Q: What does r2SCAN+rVV10 give for C14H26N2O8 (space group C2)?
A: The Vzz(N) is 2.49 ×10²¹ V/m², the quadrupole asymmetry parameter for nitrogen is 0.30, the size of the N NMR quadrupolar coupling CQ is 1.23 MHz and the N NQR frequency ν_NQR (highest line) is 1.01 MHz.

Task: estimate the r2SCAN+rVV10 result for SnSb (space group Cmcm).
Answer: Vzz(Sn) 6.04 ×10²¹ V/m², quadrupole asymmetry parameter for tin 0.62, Vzz(Sb) 14.3 ×10²¹ V/m², quadrupole asymmetry parameter for antimony 0.82, size of the Sb NMR quadrupolar coupling CQ 187 MHz and Sb NQR frequency ν_NQR (highest line) 51.0 MHz

Q: What does r2SCAN meta-GGA give for ZrPd5Pt6 (space group Immm)?
A: The Vzz(Zr) is -2.25 ×10²¹ V/m², the quadrupole asymmetry parameter for zirconium is 0.63, the size of the Zr NMR quadrupolar coupling CQ is 9.60 MHz and the Zr NQR frequency ν_NQR (highest line) is 2.70 MHz.

Q: What does r2SCAN+rVV10 give for C18H13NO4 (space group P-1)?
A: The Vzz(N) is -6.33 ×10²¹ V/m², the quadrupole asymmetry parameter for nitrogen is 0.11, the size of the N NMR quadrupolar coupling CQ is 3.13 MHz and the N NQR frequency ν_NQR (highest line) is 2.43 MHz.

Task: estimate the r2SCAN+rVV10 result for RaBrCl (space group Pnma).
Answer: Vzz(Cl) 1.55 ×10²¹ V/m², quadrupole asymmetry parameter for chlorine 0.09, size of the Cl NMR quadrupolar coupling CQ 3.07 MHz and Cl NQR frequency ν_NQR (highest line) 1.54 MHz

Q: What does r2SCAN meta-GGA give for Cu4NiSi2S7 (space group P1)?
A: The Vzz(Ni) is -6.45 ×10²¹ V/m², the quadrupole asymmetry parameter for nickel is 0.88, the size of the Ni NMR quadrupolar coupling CQ is 25.3 MHz and the Ni NQR frequency ν_NQR (highest line) is 14.2 MHz.

Task: estimate the r2SCAN+U result for CeMoBO6 (space group P21/c).
Answer: Vzz(Mo) 11.0 ×10²¹ V/m², quadrupole asymmetry parameter for molybdenum 0.11, size of the Mo NMR quadrupolar coupling CQ 5.86 MHz, Mo NQR frequency ν_NQR (highest line) 1.75 MHz, Vzz(B) 2.73 ×10²¹ V/m² and quadrupole asymmetry parameter for boron 0.47

Q: What does r2SCAN meta-GGA give for Mg3Pt2Al (space group Fd-3m)?
A: The Vzz(Mg) is -2.61 ×10²¹ V/m², the quadrupole asymmetry parameter for magnesium is 0.39, the size of the Mg NMR quadrupolar coupling CQ is 12.6 MHz, the Mg NQR frequency ν_NQR (highest line) is 3.66 MHz, the Vzz(Al) is -2.04 ×10²¹ V/m² and the quadrupole asymmetry parameter for aluminum is 0.00.

Q: What does r2SCAN+U give for Sr3YCoO6 (space group R-3c)?
A: The Vzz(Co) is 0.48 ×10²¹ V/m², the quadrupole asymmetry parameter for cobalt is 0.00, the size of the Co NMR quadrupolar coupling CQ is 4.88 MHz, the Co NQR frequency ν_NQR (highest line) is 1.05 MHz, the Vzz(O) is 7.06 ×10²¹ V/m² and the quadrupole asymmetry parameter for oxygen is 0.21.

Q: What does r2SCAN+rVV10 give for SbTeCl (space group P63mc)?
A: The Vzz(Cl) is 1.26 ×10²¹ V/m², the quadrupole asymmetry parameter for chlorine is 0.00, the size of the Cl NMR quadrupolar coupling CQ is 2.49 MHz and the Cl NQR frequency ν_NQR (highest line) is 1.25 MHz.

Q: What does r2SCAN meta-GGA give for ZrNb2AlB8 (space group P6/mmm)?
A: The Vzz(Zr) is 4.45 ×10²¹ V/m², the quadrupole asymmetry parameter for zirconium is 0.00, the size of the Zr NMR quadrupolar coupling CQ is 18.9 MHz, the Zr NQR frequency ν_NQR (highest line) is 5.68 MHz, the Vzz(Nb) is 3.16 ×10²¹ V/m² and the quadrupole asymmetry parameter for niobium is 0.00.

Q: What does r2SCAN meta-GGA give for Ni5Pd4 (space group I4/mmm)?
A: The Vzz(Pd) is 0.10 ×10²¹ V/m², the quadrupole asymmetry parameter for palladium is 0.99, the size of the Pd NMR quadrupolar coupling CQ is 1.62 MHz and the Pd NQR frequency ν_NQR (highest line) is 0.429 MHz.

Q: What does r2SCAN+U give for CaMnSbO6 (space group P-31c)?
A: The Vzz(Ca) is -1.19 ×10²¹ V/m², the quadrupole asymmetry parameter for calcium is 0.00, the size of the Ca NMR quadrupolar coupling CQ is 1.18 MHz, the Ca NQR frequency ν_NQR (highest line) is 0.252 MHz, the Vzz(Mn) is 0.60 ×10²¹ V/m² and the quadrupole asymmetry parameter for manganese is 0.00.

Task: estimate the r2SCAN meta-GGA result for RbZnP3O9 (space group R32).
Answer: Vzz(Rb) -8.02 ×10²¹ V/m², quadrupole asymmetry parameter for rubidium 0.00, size of the Rb NMR quadrupolar coupling CQ 25.9 MHz, Rb NQR frequency ν_NQR (highest line) 12.9 MHz, Vzz(Zn) 0.64 ×10²¹ V/m² and quadrupole asymmetry parameter for zinc 0.00

Task: estimate the r2SCAN+rVV10 result for Cs3PbCd2Cl9 (space group P-3m1).
Answer: Vzz(Pb) -0.78 ×10²¹ V/m², quadrupole asymmetry parameter for lead 0.00, Vzz(Cd) 0.31 ×10²¹ V/m² and quadrupole asymmetry parameter for cadmium 0.00

Q: What does r2SCAN meta-GGA give for Mg7In2 (space group P-31m)?
A: The Vzz(In) is -7.18 ×10²¹ V/m², the quadrupole asymmetry parameter for indium is 0.00, the size of the In NMR quadrupolar coupling CQ is 134 MHz and the In NQR frequency ν_NQR (highest line) is 22.3 MHz.

Task: estimate the r2SCAN meta-GGA result for TiV4Al (space group Cmmm).
Answer: Vzz(Ti) -4.60 ×10²¹ V/m², quadrupole asymmetry parameter for titanium 0.40, size of the Ti NMR quadrupolar coupling CQ 27.5 MHz, Ti NQR frequency ν_NQR (highest line) 5.79 MHz, Vzz(Al) -0.42 ×10²¹ V/m² and quadrupole asymmetry parameter for aluminum 0.11

Q: What does r2SCAN meta-GGA give for TaW3 (space group R-3m)?
A: The Vzz(Ta) is 7.04 ×10²¹ V/m², the quadrupole asymmetry parameter for tantalum is 0.00, the size of the Ta NMR quadrupolar coupling CQ is 540 MHz, the Ta NQR frequency ν_NQR (highest line) is 116 MHz, the Vzz(W) is 5.57 ×10²¹ V/m² and the quadrupole asymmetry parameter for tungsten is 0.88.

Q: What does r2SCAN+rVV10 give for RbNbBr6 (space group F-43m)?
A: The Vzz(Rb) is 0.00 ×10²¹ V/m², the Vzz(Nb) is 0.00 ×10²¹ V/m², the Vzz(Br) is 17.7 ×10²¹ V/m², the quadrupole asymmetry parameter for bromine is 0.34, the size of the Br NMR quadrupolar coupling CQ is 132 MHz and the Br NQR frequency ν_NQR (highest line) is 67.4 MHz.

Task: estimate the r2SCAN+rVV10 result for Li2RuBr6 (space group P-31m).
Answer: Vzz(Li) 0.00 ×10²¹ V/m², Vzz(Ru) 20.0 ×10²¹ V/m², quadrupole asymmetry parameter for ruthenium 0.02, size of the Ru NMR quadrupolar coupling CQ 223 MHz, Ru NQR frequency ν_NQR (highest line) 66.8 MHz and Vzz(Br) 35.4 ×10²¹ V/m²

Task: estimate the r2SCAN+rVV10 result for YBi3Te6 (space group P21/m).
Answer: Vzz(Y) -1.55 ×10²¹ V/m² and quadrupole asymmetry parameter for yttrium 0.28

Task: estimate the r2SCAN meta-GGA result for Tl2HfSi3O9 (space group P63/m).
Answer: Vzz(Si) 3.13 ×10²¹ V/m² and quadrupole asymmetry parameter for silicon 0.84

Q: What does r2SCAN meta-GGA give for CaLa2ZrO6 (space group R-3)?
A: The Vzz(Ca) is 3.11 ×10²¹ V/m², the quadrupole asymmetry parameter for calcium is 0.00, the size of the Ca NMR quadrupolar coupling CQ is 3.07 MHz, the Ca NQR frequency ν_NQR (highest line) is 0.658 MHz, the Vzz(La) is 21.9 ×10²¹ V/m² and the quadrupole asymmetry parameter for lanthanum is 0.00.

Task: estimate the r2SCAN+rVV10 result for C2H10As2N2O4 (space group C2/c).
Answer: Vzz(C) 3.07 ×10²¹ V/m², quadrupole asymmetry parameter for carbon 0.34, Vzz(As) -30.0 ×10²¹ V/m², quadrupole asymmetry parameter for arsenic 0.39, size of the As NMR quadrupolar coupling CQ 225 MHz and As NQR frequency ν_NQR (highest line) 116 MHz

Q: What does r2SCAN meta-GGA give for Zr6NiSe2 (space group P-62m)?
A: The Vzz(Ni) is 2.32 ×10²¹ V/m², the quadrupole asymmetry parameter for nickel is 0.00, the size of the Ni NMR quadrupolar coupling CQ is 9.09 MHz, the Ni NQR frequency ν_NQR (highest line) is 4.54 MHz, the Vzz(Se) is -4.31 ×10²¹ V/m² and the quadrupole asymmetry parameter for selenium is 0.00.

Task: estimate the r2SCAN meta-GGA result for WFe6Al5 (space group Cmmm).
Answer: Vzz(W) -5.68 ×10²¹ V/m² and quadrupole asymmetry parameter for tungsten 0.94

Q: What does r2SCAN meta-GGA give for NdMn6Ge6 (space group P6/mmm)?
A: The Vzz(Mn) is -3.77 ×10²¹ V/m², the quadrupole asymmetry parameter for manganese is 0.70, the size of the Mn NMR quadrupolar coupling CQ is 30.1 MHz and the Mn NQR frequency ν_NQR (highest line) is 8.37 MHz.

Q: What does r2SCAN meta-GGA give for Li4Ca(BO3)2 (space group Pnnm)?
A: The Vzz(Ca) is 2.68 ×10²¹ V/m², the quadrupole asymmetry parameter for calcium is 0.15, the size of the Ca NMR quadrupolar coupling CQ is 2.64 MHz, the Ca NQR frequency ν_NQR (highest line) is 0.565 MHz, the Vzz(B) is 2.71 ×10²¹ V/m² and the quadrupole asymmetry parameter for boron is 0.07.

Task: estimate the r2SCAN meta-GGA result for yavapaiite-type BaGe(PO4)2.
Answer: Vzz(Ba) -11.6 ×10²¹ V/m², quadrupole asymmetry parameter for barium 0.23, size of the Ba NMR quadrupolar coupling CQ 66.2 MHz, Ba NQR frequency ν_NQR (highest line) 33.4 MHz, Vzz(Ge) -2.63 ×10²¹ V/m² and quadrupole asymmetry parameter for germanium 0.55

Task: estimate the r2SCAN meta-GGA result for Pt3Cu3Zn2 (space group Pmmm).
Answer: Vzz(Zn) 2.53 ×10²¹ V/m², quadrupole asymmetry parameter for zinc 0.29, size of the Zn NMR quadrupolar coupling CQ 7.45 MHz and Zn NQR frequency ν_NQR (highest line) 2.20 MHz

Task: estimate the r2SCAN meta-GGA result for SrYON (space group Pbcm).
Answer: Vzz(Sr) 3.67 ×10²¹ V/m², quadrupole asymmetry parameter for strontium 0.82, size of the Sr NMR quadrupolar coupling CQ 27.1 MHz, Sr NQR frequency ν_NQR (highest line) 4.26 MHz, Vzz(Y) 3.11 ×10²¹ V/m² and quadrupole asymmetry parameter for yttrium 0.88

Task: estimate the r2SCAN+rVV10 result for FrH2Cl3 (space group C2/c).
Answer: Vzz(Fr) 10.8 ×10²¹ V/m², quadrupole asymmetry parameter for francium 0.33, Vzz(H) 1.16 ×10²¹ V/m², quadrupole asymmetry parameter for hydrogen 0.04, size of the H NMR quadrupolar coupling CQ 0.080 MHz and H NQR frequency ν_NQR (highest line) 0.061 MHz